First-principles data

crystal	space group	case	theory	remark	result
NiGaO3	-	(001) film, about 9 Å thick ({0001} on the underlying hexagonal axes), with Al for the outermost Ga	DFT (PBEsol)	-	ionization energy 5.89 eV
C15 lanthanum dialuminide	-	neutral V_La center, simulation box of 24 atoms	DFT-LDA	-	density of states within about 0.4 eV of the Fermi level 0.545 states/eV per atom
(10-10) trigonal Br2 Cl1 Cs3 surface	P-3m1	film 4.3 angstroms in thickness	PBEsol+D3(BJ)	-	ionization energy 4.69 eV
Mn2CoSn	F-43m	Zn substituting for Mn (next to 4 Co and 4 Mn), 1 in 16	DFT (PBEsol)	doubtful: the cells may be in different spin or electronic states, so their differences needn't come from the stated change	density of states within about 0.4 eV of the Fermi level 0.921 states/eV per atom; spin polarisation near the Fermi level 0.75 %; net spin moment of the cell 26.56 μB; largest spin moment on one atom 3.084 μB
(10-10) trigonal P1 Te2 Y3 surface	P-3m1	film 7.1 angstroms in thickness	HSE06 hybrid DFT	-	work function 3.60 eV
Ga3 In1 S1 Se3	-	neutral V_S center in a sheet, simulation box of 48 atoms	DFT (PBEsol)	-	ionization energy 5.59 eV
Ir3Pt	I4/mmm	neutral Ir vacancy (site 2 of 2), 32-atom cell	r2SCAN meta-GGA	-	density of states within about 0.4 eV of the Fermi level 1.069 states/eV per atom
tetragonal Cl5 Cs2 Tl1	I4mm	-	r2SCANh	-	calculated band gap 3.51 eV
monoclinic Li1 Mn3 Na1 Te4	Cm	-	PET-OMat-S (machine-learned potential)	-	shear modulus (Hill average) 7.41 GPa; Young's modulus (Hill average) 19.67 GPa; highest zone-centre vibration of the computed cell 270.5 cm⁻¹; energy of mixing from Na2Mn3Te4 and Li2Mn3Te4 in the Cm structure -4.055 meV/atom; Poisson's ratio (Hill average) 0.328; longitudinal speed of sound in a polycrystal 2.583 km/s
monoclinic Bi3 O2 S4 Sb1	Cm	-	r2SCAN meta-GGA	doubtful	mean electron effective mass 0.50 m_e
(001) monoclinic Ir1 Pd1 Sr4 surface	C2/c	film 12.8 angstroms in thickness	MS-B86bl	-	work function 2.37 eV
(001) tetragonal Co4 Sn6 Y1 surface	I-42m	film 4.6 angstroms in thickness	DFT (PBEsol)	-	density of states within about 0.2 eV of the Fermi level 0.684 states/eV per atom
tetragonal Mo1 O6 Sc2	P42/mnm	-	DFT (PBEsol)	-	lowest optical phonon at the zone centre (negative if imaginary) 51.80 cm⁻¹
rhombohedral Mo4 V3	R-3	neutral v_V center, simulation box of 28 atoms	HISS	-	density of states within about 0.4 eV of the Fermi level 0.623 states/eV per atom
HfTa2Nb2	-	(0001) film, about 10 Å thick (on the ordered crystal's own axes)	rev-vdW-DF2	-	calculated band gap 0.00 eV
chalcopyrite silver gallium selenide	I-42d	Pb_Ga center, 1/8 substitution	r2SCAN meta-GGA	-	lattice constant a 6.032 Å; lattice constant c 11.26 Å; mean distance from the doped site to its 4 nearest neighbours 2.787 Å; change in volume per atom 2.953 %